Computed values

corundum (aluminum oxide), Ge<sub>Al</sub>–Ge<sub>Al</sub>, +1 charge state, S = 1/2, symmetry close to C3 by PBEsol on HSE06 geometries (remark: this charge is never the stable one) => net spin on all the Al atoms 0.03 electrons, net spin on all the Ge atoms 0.38 electrons, net spin on all the O atoms 0.60 electrons
2H-aluminum nitride, C<sub>N</sub>–Ge<sub>Al</sub>, spin-1/2 center with charge -1, near-Cs symmetry by hybrid DFT (HSE06) (remark: this charge is never the stable one) => net spin on all the Al atoms 0.18 electrons, net spin on all the C atoms 0.00 electrons, net spin on all the Ge atoms 0.29 electrons, net spin on all the N atoms 0.53 electrons